- YC2 in C2/m, neutral V_C (next to 1 C), 24-atom cell, Y-rich: DFT (LDA) (remark: doubtful: it includes the strain energy of another functional's geometry) defect formation energy 0.67 eV
- Cu2Pt3 in P4/m, neutral Cu_Pt (next to 4 Cu and 8 Pt), 30-atom cell, Pt-rich: r2SCAN+SOC (remark: doubtful: it includes the strain energy of another functional's geometry) defect formation energy 0.09 eV
- Al6CuNi4Pt in P4mm, neutral V_Ni (site 1 of 4), 24-atom cell, from the pure elements: DFT-PBEsol defect formation energy 1.24 eV
- Al7Ti3 in P-1, neutral Al_Ti (next to 10 Al and 2 Ti), 30-atom cell, Al-rich: DFT (LDA) (remark: doubtful: it includes the strain energy of another functional's geometry) defect formation energy 0.01 eV
- Al2GaInN4 in P-42c, neutral V_Ga, 32-atom cell, from the pure elements: r2SCAN+rVV10 defect formation energy 7.76 eV
- ZnHg3Cd2Se6 in P3m1, neutral Li_i, 36-atom cell, from the pure elements: r2SCAN+D3(BJ) (remark: doubtful) defect formation energy -0.74 eV
- Ac2O3 in P-3m1, neutral V_O (4-fold site), 30-atom cell, Ac-rich: DFT-PBEsol defect formation energy 0.89 eV
- InAlPSb in Cm, neutral P vacancy (site 1 of 4), 32-atom cell, from the pure elements: DFT-PBEsol defect formation energy 1.95 eV
- Al4Cu2Ni in I4/mmm, neutral V_Cu, 28-atom cell, from the pure elements: OFR2 (remark: doubtful: it includes the strain energy of another functional's geometry) defect formation energy 0.44 eV
- Sn4Cu3Au in P-3m1, neutral V_Sn (site 2 of 4), 48-atom cell, from the pure elements: DFT-HSE06 (remark: doubtful: it includes the strain energy of another functional's geometry) defect formation energy 1.43 eV
- WNb3HfC5 in R3m, neutral Hf_Nb (site 1 of 3), 40-atom cell, from the pure elements: optB88-vdW (remark: doubtful: it includes the strain energy of another functional's geometry) defect formation energy -1.28 eV
- Ti2Mg2CaO7 in Imm2, neutral V_Ti, 24-atom cell, from the pure elements: DFT-HSE06 (remark: doubtful: it includes the strain energy of another functional's geometry) defect formation energy 15.53 eV
- GeSi7 in P2/c, neutral V_Si (site 4 of 4), 32-atom cell, Si-rich: DFT-HSE06 (remark: doubtful: it includes the strain energy of another functional's geometry) defect formation energy 4.29 eV
- Nb2HfTi2C5 in R3m, neutral Nb_Ti (site 2 of 2), 40-atom cell, from the pure elements: DFT-r2SCAN defect formation energy 0.51 eV
- ZrHf4SSe9 in P3m1, neutral Zr_Hf (site 4 of 4), 45-atom cell, from the pure elements: r2SCAN+D3(BJ) defect formation energy -0.07 eV
- Cs2HgF5 in P4/mmm, neutral F vacancy (6-fold site), 32-atom cell, from the pure elements: DFT-r2SCAN defect formation energy 1.35 eV